We ran SevenNet-0+D3(BJ) (machine-learned potential) on a Ga2InAs3(010) slab (Imm2) (6.1 Å film) and found that its E_surf is 0.73 J m-2. When a Ge2SiC(11-20) slab (R3m) (8.8 Å film) is calculated with DFT (r2SCAN), the E_vac − E_F is 4.59 eV.